Simulation summary

When TiNbGaC (titanium niobium gallium carbide) in R-3m is calculated with DFT (r2SCAN), the atomic volume is 14.0 Å^3/atom. We ran DFT (r2SCAN) on the Mn-Ni-Bi compound Mn3NiBi3 in R3m and found that its mass density is 9.15 g/cm^3, its decomposition energy (negative if stable) is 40 meV/atom, its atomisation energy per atom is 3.10 eV atom⁻¹ and its DOS at E_F is 0.30 per eV per atom. We ran DFT (r2SCAN) on TiV3C4 (titanium vanadium carbide) in Pm-3m and found that its B_0 is 306 GPa. We ran DFT (r2SCAN) on La2LuTiO6 in P21/c and found that its calculated minimum vertical gap between the valence and conduction bands is 0.72 eV. We ran r²SCAN+U on CuFeSiO4 in Imma (remark: the magnetic order is undecided) and found that its magnetization M is 0.00 Bohr magnetons per atom. We ran r²SCAN+rVV10 on Cs2TaNF4 in P4mm and found that its calculated minimum vertical gap between the valence and conduction bands is 2.70 eV. We ran hybrid DFT (HSE06) on LiTl2Br3 (lithium thallium bromide) in Cmcm and found that its calculated band-gap energy is 3.34 eV. When hafnium dinitride (HfN2) in P6_3/mmc is calculated with an optimally tuned hybrid with spin-orbit coupling, the calculated band-gap energy is 2.36 eV. We ran hybrid DFT (HSE06) on K4MnPd3F12 in P-1 and found that its mass density is 4.11 g/cm^3 and its decomposition energy (negative if stable) is 24 meV/atom. When NaNiF4 (sodium nickel fluoride) in C2 is calculated with r²SCAN+U, the decomposition energy (negative if stable) is 28 meV/atom. When ThAsI in R-3m is calculated with r²SCAN+D4, the atomic volume is 36.4 Å^3/atom. When Pb3Cs4P4S15 in P1 is calculated with DFT (r2SCAN), the ΔH_f is -0.81 eV atom⁻¹. When K4LiMg3H12 (potassium lithium magnesium hydride) in Im-3m is calculated with DFT (r2SCAN), the atomic volume is 12.9 Å^3/atom. We ran r²SCAN+rVV10 on In2Te2Se in Imm2 and found that its ΔH_f is -0.49 eV atom⁻¹. When Sr2CdAs2 (strontium cadmium arsenide) in Cmc2_1 is calculated with hybrid DFT (HSE06), the calculated minimum vertical gap between the valence and conduction bands is 1.25 eV. When TlPrHgTe3 (thallium praseodymium mercury telluride) in P6_3mc is calculated with hybrid DFT (HSE06) (remark: 4f levels left out), the calculated minimum vertical gap between the valence and conduction bands is 1.17 eV. When CrThN3 (chromium thorium nitride) in P4mm (transition: Néel) is calculated with r²SCAN fit to orders, mean field, the molecular-field Néel point (fit to ordered spin states) is 278 K. We ran r²SCAN+rVV10 on OsSr4O6Cl in P4/mmm and found that its largest atomic magnetic moment is 1.29 Bohr magnetons, its saturation magnetisation μ_0M_s is 0.00 T and its energy change from FM to the most stable non-FM ordering is -38.1 meV per magnetic atom. When Ta5SnSi2 (tantalum tin silicide) in Fmmm is calculated with DFT (r2SCAN), the atomic volume is 16.8 Å^3/atom. We ran r²SCANh on Ca2MgMoO6 in R3 and found that its calculated minimum vertical gap between the valence and conduction bands is 4.12 eV, its mass density is 3.99 g/cm^3 and its decomposition energy (negative if stable) is 80 meV/atom. When BaHfWO6 (barium hafnium tungsten oxide) in P312 is calculated with DFT (r2SCAN), the mass density is 6.95 g/cm^3, the decomposition energy (negative if stable) is 87 meV/atom and the atomisation energy per atom is 6.81 eV atom⁻¹. When the Li-Ni-Pd compound LiNiPd2 in I4/mmm is calculated with DFT (r2SCAN), the magnetization M is 0.34 Bohr magnetons per atom. When CdAl2SeS3 in Pc (start: r²SCAN) is calculated with G0W0@r²SCAN, the min. E_g^dir (G0W0, r2SCAN start) is 4.44 eV and the direct QP gap minus fundamental QP gap (G_0W_0 from r2SCAN) is 0.07 eV. We ran r²SCANh on HfSnO4 in P21212 and found that its calculated band-gap energy is 4.78 eV. When K2MgPdF6 in P4/mmm is calculated with DFT (r2SCAN), the magnetization M is 0.00 Bohr magnetons per atom. When NpRu2 in Fd-3m is calculated with DFT-PBE, the magnetization M is 0.87 Bohr magnetons per atom. We ran hybrid DFT (HSE06) on zinc dicyanide (Zn(CN)2) in P4_2nm and found that its calculated minimum vertical gap between the valence and conduction bands is 7.72 eV, its mass density is 1.86 g/cm^3 and its decomposition energy (negative if stable) is 267 meV/atom. In experiments on Zn(CN)2 (phase not stated), the density is 1852 kg/m³, or 1.852 g/cm³ (298 K). When KCrAs (potassium chromium arsenide) in P4/nmm is calculated with r²SCAN+rVV10, the magnetization M is 0.00 Bohr magnetons per atom. When Mn2Rb3As2Cl in I4mm is calculated with r²SCAN+rVV10, the atomic volume is 30.0 Å^3/atom. We ran DFT (r2SCAN) on Mg2BeN2 (magnesium beryllium nitride) in P2_1/c and found that its ΔH_f is -0.93 eV atom⁻¹. When defect chalcopyrite zinc aluminum telluride (pair: Al Zn) is calculated with PET-MAD, in a cluster expansion on structures that the potential relaxed and DFT didn't, the disordering temperature T_dis (MLIP-CE) is 605 K, the temperature for complete loss of chemical long-range order from an MLIP cluster expansion (CE) is 749 K, the cluster-expansion antisite content at 1000 K based on a machine-learning force field is 61.4 % and the ordering energy ΔE_ord (CE trained on ML potential energies) is 21 meV/atom. We ran r²SCAN+U+rVV10 on Mn2O7Se2 in Cm and found that its calculated band-gap energy is 1.74 eV.